Bi on Ge's site next to a vacancy of Ge in diamond-cubic Ge [Fd-3m] (at the measured lattice, charge 0, spin 1/2, about Cs symmetry, nucleus: Bi with 3 Ge at 2.76 to 2.77 Å, part of the defect, 3.28 Å from the atom with the most spin) was studied in PBEsol on HSE06 geometries (remark: probably depends on the cell's size; sensitive to the k-mesh; rough, as it's sensitive to the k-mesh; the isotropic part lacks core polarization), where its isotropic ²⁰⁹Bi hyperfine coupling a equals -8.38 MHz and its axial ²⁰⁹Bi hyperfine coupling b (A∥ = a + 2b) equals 1.35 MHz.